Calculated properties

Crystal & Case & Functional & Remark & Result \\
\hline
isolated H⁰–H⁰ atom pair & collision treated classically, repulsive wall only, lowest state found, as a function of relative translational energy & scalar-relativistic LDA & not checked against measurements & momentum-transport cross section for collisions at 100 eV 0.0543 Å² \\
amorphous In-Zn-O with In:Zn = 1:3 & O atom (bonded to 1 In and 2 Zn; 3.77 Å from the defect) at an O vacancy (charge 0; the missing O was bonded to 2 In and 2 Zn; nearest metals Zn at 1.5 Å, In at 1.9 Å, In at 2.4 Å, Zn at 2.6 Å and Zn at 3.0 Å) & r²SCAN & not checked against measurements; a learned potential made the glass; it may ionize in a larger cell; includes a lasting rearrangement of the glass; with the core hole its sign may differ & initial-state O 1s core-level binding energy shift relative to the O average in the defect-free film -0.23 eV; initial-state O 1s core-level binding energy shift relative to the same atom in the defect-free structure -0.09 eV \\